* OH-saturated Si(111), one OH per top Si, recoil ejection of Si from the surface, kick along the outward normal to the Si atom, which has 4 Si-Si bonds to the surface and lies 2.92 Å below the highest atom, 1.15 nm² cell at 0 K, one trajectory after a recoil of 13.62 eV: r2SCAN molecular dynamics peak pull-back force F_max(Si) 4.95 eV/Å, outward z-displacement of Si at max. force 1.79 Å, polar emission angle as the Si comes clear of the surface 5 °, parallel kinetic energy E∥ of Si on clearing the surface 0.00 eV, E_kin of the slab at the instant the ejected Si clears the surface 2.00 eV, max. displacement in the slab as the Si gets clear 2.78 Å